r²SCAN ΔSCF on r²SCAN+rVV10 geometries gives an O atom (in CO2; bonded to C, and to Si of the surface) of reacted CO2 (inserted into a surface Si-Si bond) on silicon (100) surface in the 2×1 reconstruction with one fluorine atom bonded to each dimer atom (0.85 nm⁻² coverage) (remark: not checked against measurements; other products may be lower) a core-level O 1s binding-energy shift (relative to O bonded to C in gaseous CO2) of -3.06 eV, an initial-state part of the O 1s shift (relative to O bonded to C in gaseous CO2) of 0.34 eV and a final-state (screening) part of the O 1s shift (relative to O bonded to C in gaseous CO2) of -3.40 eV.
DFT-r2SCAN gives Sn on N's site in HfN (Fm-3m) (remark: not checked against measurements) a solution energy (against bulk Sn and N2) of 10.96 eV.